| Crystal | Case | Method | Remark | Result |
|---|---|---|---|---|
| rearranged form of amorphous HfO2 with F | recoil ejection of HfF from the surface, kick along the outward normal to the group HfF as a whole, which has 2 Hf-O and 3 Hf-F bonds to the surface and whose Hf lies 1.90 Å below the highest atom, 1.19 nm² cell at 0 K, one trajectory after a recoil of 17.19 eV, the departing fragment being the kicked atoms with any ligands that hung on them, less any that have broken away | r2SCAN molecular dynamics | a learned potential made the glass | m_sph of the departing fragment at t = 14.19 fs 0.00 μB; m_sph of the departing fragment at t = 26.34 fs 0.00 μB; m_sph of the departing fragment at t = 42.59 fs 0.00 μB; m_sph of the departing fragment at t = 65.9 fs 0.00 μB; m_sph of the departing fragment at t = 94.03 fs 0.00 μB; m_sph of the departing fragment at t = 129.9 fs 0.00 μB |
| initially clean Al(110) with 17.8 Br atoms added per nm² | recoil ejection of Br from the surface, kick along the outward normal to the Br atom, which has 1 Br-Al bond to the surface and is outermost, 0.90 nm² cell at 0 K, one trajectory after a recoil of 5.424 eV, the departing fragment being the kicked atoms with any ligands that hung on them, less any that have broken away | r2SCAN molecular dynamics | - | m_sph of the departing fragment at t = 168.86 fs 0.10 μB; m_sph of the departing fragment at t = 200.03 fs 0.12 μB; m_sph of the departing fragment at t = 261.52 fs 0.00 μB; m_sph of the departing fragment at t = 292.68 fs 0.00 μB |
| wz-ZnO(10-10) surface, modified from bare by replacing O with 2 Cl (4.5 nm⁻²) | recoil ejection of ZnCl from the surface, 9.182 eV recoil along the outward surface normal applied to ZnCl as a unit, bridging ligands included, 1 Zn-O, 2 Zn-Cl and 1 Cl-Zn surface bonds, Zn 1.23 Å beneath the topmost atom, 1.34 nm² supercell, T = 0 K, single MD trajectory, fragment taken as the kicked atoms with any ligands carried along, less any that detached | r2SCAN molecular dynamics | may be off, as the trajectory didn't conserve energy well | m_sph of the departing fragment at t = 13.92 fs 0.00 μB; m_sph of the departing fragment at t = 25.36 fs 0.00 μB; m_sph of the departing fragment at t = 39.53 fs 0.00 μB; m_sph of the departing fragment at t = 54.44 fs 0.00 μB; m_sph of the departing fragment at t = 70.87 fs 0.00 μB; m_sph of the departing fragment at t = 88.06 fs 0.00 μB |
| AlN(0001) with 0.75 ML NH2 and 0.25 ML NH3 on top Al sites | recoil ejection of Al(NH3) from the surface, one trajectory at 0 K in a 1.00 nm² cell, Al(NH3) recoiling as a unit along the outward normal with 23.66 eV, with 3 Al-N bonds to the surface and Al 2.54 Å under the highest atom, departing fragment: kicked atoms with clinging ligands, less any broken away | r2SCAN molecular dynamics | - | m_sph of the departing fragment at t = 5.31 fs 0.00 μB; m_sph of the departing fragment at t = 10.67 fs 0.00 μB; m_sph of the departing fragment at t = 15.98 fs 0.00 μB; m_sph of the departing fragment at t = 22.75 fs 0.00 μB; m_sph of the departing fragment at t = 30.12 fs 0.28 μB; m_sph of the departing fragment at t = 37.37 fs 0.20 μB |
| fluorinated α-Al2O3(0001), with 15.3 bridging F per nm², then modified (O replaced by 2 F: 4.4 per nm²) | recoil ejection of AlF from the surface, kick along the outward normal to the group AlF as a whole with ligands that it shared with its neighbours, which has 5 Al-F and 1 F-Al bonds to the surface and whose Al lies 1.17 Å below the highest atom, 1.37 nm² cell at 0 K, one trajectory after a recoil of 10.09 eV, the departing fragment being the kicked atoms with any ligands that hung on them, less any that have broken away | r2SCAN molecular dynamics | - | m_sph of the departing fragment at t = 8.42 fs 0.00 μB; m_sph of the departing fragment at t = 18.11 fs 0.00 μB; m_sph of the departing fragment at t = 28.96 fs 0.00 μB; m_sph of the departing fragment at t = 44.21 fs 0.00 μB; m_sph of the departing fragment at t = 62.19 fs 0.00 μB; m_sph of the departing fragment at t = 80.76 fs 0.00 μB |